First-principles data

titanium impurity at the CSL Σ3 (112)[1-10] symmetric tilt boundary in face-centred cubic aluminum (on the Al site under the strongest compression, 1 solute/0.78 nm²) was studied in r2SCAN (remark: this method missed its lab check; may depend on the cell's size), where its solute segregation energy, referenced to a substitutional site in bulk Al (negative values favour segregation) equals 0.11 eV.